Calculated properties

Within r2SCAN, Cl on Si's site in FeSi-type RuSi (P213) is found to have a distance from the Cl atom to its nearest neighbour, Ru (charge +1) of 2.28 Å, a displacement of the Cl atom from the lattice site (charge +1) of 0.21 Å, a distance from the Cl atom to its nearest neighbour, Ru (charge 0) of 2.27 Å and a displacement of the Cl atom from the lattice site (charge 0) of 0.23 Å.